DFT results

Ga1 N1 V3 in Cmcm, #63 by r2SCAN meta-GGA -> cell volume per atom 11.7 Å3/atom
Po1 Se3 in Im$\bar{3}$m, #229 by MS0 -> N(E) within ~0.2 eV of E$_{F}$ 0.555 states/eV per atom, average Fermi velocity 13.15 10⁵ m/s